First-principles data

r2SCAN run on rhombohedral Li4CaP2 [R-3m, rhombohedral] finished: electronic permittivity by r2SCAN = 6.79
HSE06 run on monoclinic La4Ga2O9 [P21/c, monoclinic] finished: complexity factor of the electrons in HSE06 = 1, electron mass in HSE06, in the lightest direction = 0.53 mₑ, electron mass in HSE06, in the heaviest direction = 0.54 mₑ, least vertical distance from the electrons' band to the next, near its edge, in HSE06 = 0.83 eV, assured complexity factor of the electrons in HSE06 = 1, assured density-of-states mass of the electrons in HSE06 = 0.52 mₑ
r2SCAN+rVV10 run on (01-12) L11 NiCu surface finished: work function = 5.0 eV
HSE06+D3 run on tetragonal CdZn4O5 [I-4m2, tetragonal] finished: computed least direct gap = 1.93 eV, computed band gap with spin-orbit coupling = 1.92 eV, density = 6.07 g/cm³, energy above competing phases = 41 meV/atom
HSE06 run on monoclinic Ba2O(SO4) [P21/c, monoclinic] finished: computed least direct gap = 4.98 eV, computed band gap with spin-orbit coupling = 4.97 eV
r2SCAN run on hexagonal EuPd2Al3 [P6/mmm, hexagonal] finished: mean energy of a set of vacancies = 1.37 eV
r2SCAN run on tetragonal Mn3Co4Al [I4/mmm, tetragonal], neutral missing Co atom (V_Co) finished: change of the net moment by a vacancy = 3.3 μB
the study of a defect (r2SCAN, against HSE06's band edges) run on β-CdP2, Ag replacing Cd (Ag_Cd) finished: defect's formation energy in mid-gap, under the growth that favours it = 0.37 eV
the study of a defect (r2SCAN, against HSE06's band edges) run on stannite CuZn2InS4 [I-42m], Cr on In's site finished: defect's formation energy in mid-gap, under the growth that favours it = 1.05 eV
r2SCAN run on (101) triclinic Ca16VSi7O32 surface [P1, triclinic] (remark: may be polar) finished: surface energy = 1.0 J/m2
r2SCAN run on tetragonal Ti2AlSb3 [P-4m2, tetragonal] finished: formation energy = -0.4 eV/atom
r2SCAN run on La3Cu3Sb4 [I-43d] finished: formation energy = -1.0 eV/atom
HSE06 run on orthorhombic GeAsSe [Pnna, orthorhombic] finished: computed least direct gap = 2.42 eV, computed band gap with spin-orbit coupling = 2.28 eV
r2SCAN, averaged at 300 K, over all directions run on monoclinic TbIBr2 [C2/m, monoclinic] finished: mean hole mass = 1.45 mₑ
r2SCAN+rVV10 run on hexagonal VS2 [P63/mmc, hexagonal] finished: volume = 17 Å³/atom
r2SCAN+rVV10 run on monoclinic K3BS3 [P21/c, monoclinic] finished: elongation of the equilibrium shape = 1.24, flatness of the equilibrium shape = 1.23, share of the equilibrium shape on its main form of face = 29 %, mean surface energy of the equilibrium shape = 0.317 J/m², formation energy of a 5 nm particle = -1.169 eV per atom, sphericity of the equilibrium shape = 0.89